* alpha-cristobalite SiO2 (101) surface carrying 4.9 × 10¹⁴ single silanols/cm², loss peak (mostly the O-H stretch of weakly hydrogen-bonded OH bonded to Si; the lower in wavenumber of 2 such) in the infrared difference spectrum (after less before, reacting groups only, field normal to the surface, 20 cm-1 line width) of the step O-H* + SiMe3(NC4H8) → O-SiMe2(NC4H8)* + CH4, simulation cell of 1.6 nm²: r2SCAN+rVV10 (remark: such values missed their lab check in r2SCAN+rVV10; the product may have lower forms) wave number (harmonic) 3696 1/cm